DFT results

DFT (LDA) predicts that BaIn2SnO6 (space group R3) has a direction-averaged hole mass mh (harmonic mean) of 2.563 m_e.
r2SCAN+SOC predicts that Tl2ThSnS4 (space group P2/m) (remark: doubtful) has a direction-averaged hole mass mh (harmonic mean) of 0.316 m_e.
optB88-vdW predicts that As₂Mg₂NaRb (space group P4mm) has a direction-averaged hole mass mh (harmonic mean) of 0.645 m_e.
DFT-r2SCAN gives strontium selenogallate (SrGa₂Se₄) (space group I422) a direction-averaged hole mass mh (harmonic mean) of 0.719 m_e and a Γ-point frequency of the computational cell's topmost phonon branch of 289.0 cm^-1.
mTASK gives AsO₄V (space group I4₁/amd) a direction-averaged hole mass mh (harmonic mean) of 0.473 m_e.
DFT (LDA) gives GaInNa₂S₄ (space group I4̄2m) a direction-averaged hole mass mh (harmonic mean) of 1.281 m_e, a GH of 8.18 GPa, a Young's modulus (Voigt–Reuss–Hill average) of 23.18 GPa, an elastic stiffness c11 of 52.82 GPa and an elastic stiffness c12 of 49.01 GPa.
DFT-r2SCAN predicts that GeHfMg₄O₈ (space group F4̄3m) (remark: doubtful) has a direction-averaged hole mass mh (harmonic mean) of 2.842 m_e.
DFT (LDA) predicts that C₆Si₅Ti (space group P3m1) has a direction-averaged hole mass mh (harmonic mean) of 0.827 m_e.
DFT (LDA) gives BiNa₃S₄ (space group I4̄3m) a direction-averaged hole mass mh (harmonic mean) of 0.989 m_e.
DFT (LDA) gives Cs₄CuKO₂Te (space group P4/mmm) (remark: doubtful) a direction-averaged hole mass mh (harmonic mean) of 2.039 m_e.
DFT-r2SCAN predicts that Ag₄ClI₃ (space group Pm3̄m) has a direction-averaged hole mass mh (harmonic mean) of 0.418 m_e and a Γ-point frequency of the computational cell's topmost phonon branch of 116.1 cm^-1.
DFT-PBEsol predicts that Mg₃STe₃Zn (space group Pmm2) has a direction-averaged hole mass mh (harmonic mean) of 0.481 m_e, a GH of 15.21 GPa, a Young's modulus (Voigt–Reuss–Hill average) of 40.89 GPa, a Γ-point frequency of the computational cell's topmost phonon branch of 324.0 cm^-1, a mixing energy relative to Mg₄STe₃ and Zn₄STe₃ in the Pmm2 structure of -12.81 meV atom⁻¹ and a Poisson's ratio νH in the Hill approximation of 0.344.
vdW-DF-C09 gives Zn4As2IBr (space group I-4) a direction-averaged hole mass mh (harmonic mean) of 0.619 m_e, a Γ-point frequency of the computational cell's topmost phonon branch of 315.0 cm^-1 and a mixing energy relative to Zn₂AsBr and Zn₂AsI in the I4̄2d structure of 5.651 meV atom⁻¹.
DFT (LDA) gives BiS₂SbTe (space group P2/m) a direction-averaged hole mass mh (harmonic mean) of 0.155 m_e and a Γ-point frequency of the computational cell's topmost phonon branch of 246.2 cm^-1.
DFT-r2SCAN predicts that InAl2P2Sb (space group Imm2) has a direction-averaged hole mass mh (harmonic mean) of 0.397 m_e.
DFT (LDA) predicts that As₂GeS₄ (space group R3̄m) (remark: doubtful) has a direction-averaged hole mass mh (harmonic mean) of 0.282 m_e.